Calculated properties

## Co2AlGa2 in P-3m1
DFT-PBEsol results
remark: without LO-TO splitting
highest Γ-point phonon frequency: 380 cm⁻¹

## CaZrPb2O6 in F-43m
SevenNet-l3i5 (machine-learned potential) results
remark: without LO-TO splitting
highest Γ-point phonon frequency: 796 cm⁻¹

## AgRbSiCl₆ in P312
SevenNet-0+D3(BJ) (machine-learned potential) results
remark: without LO-TO splitting
highest Γ-point phonon frequency: 463 cm⁻¹

## Sc₃Zn₅ in Cmmm
PET-OMAD-S (machine-learned potential) results
remark: without LO-TO splitting
highest Γ-point phonon frequency: 248 cm⁻¹

## V₂CTe in P6₃/mmc
HSE12s results
remark: without LO-TO splitting
highest Γ-point phonon frequency: 620 cm⁻¹

## C₆F₈O₄ in P1̄, at 4.5 GPa
r2SCAN+D3(BJ) results
remark: without LO-TO splitting
highest Γ-point phonon frequency: 1829 cm⁻¹

## Rh2Ni7 in Fmmm
DFT-r2SCAN results
remark: without LO-TO splitting
highest Γ-point phonon frequency: 271 cm⁻¹

## AlY₃N in Pm3̄m
DFT-r2SCAN results
remark: without LO-TO splitting
highest Γ-point phonon frequency: 426 cm⁻¹

## Ta₂LaNaO₆ in Fm3̄m
DFT-PBEsol results
remark: without LO-TO splitting
highest Γ-point phonon frequency: 845 cm⁻¹

## NiAg2Sn3 in P3m1
MACE-MPA-0 (machine-learned potential) results
remark: without LO-TO splitting
highest Γ-point phonon frequency: 194 cm⁻¹

## ZrSn₃O in Pm3̄m
DFT-PBEsol results
remark: without LO-TO splitting
highest Γ-point phonon frequency: 224 cm⁻¹

## MgScCsF₆ in P312
SevenNet-0 (machine-learned potential) results
remark: without LO-TO splitting
highest Γ-point phonon frequency: 472 cm⁻¹

## AgW₂Ta in Fm3̄m
EAM (force field) results
remark: without LO-TO splitting
highest Γ-point phonon frequency: 184 cm⁻¹

## SnNiMn₂ in P4/mmm
HISS results
remark: doubtful: it relaxed to a cell whose proportions differ from the given one's by over 8%; without LO-TO splitting
highest Γ-point phonon frequency: 223 cm⁻¹

## HfFeRhAl in F-43m
DFT-PBEsol results
remark: without LO-TO splitting
highest Γ-point phonon frequency: 298 cm⁻¹

## Fe₄WNbTi₆ in I4/mmm
PET-OMat-S (machine-learned potential) results
remark: without LO-TO splitting
highest Γ-point phonon frequency: 339 cm⁻¹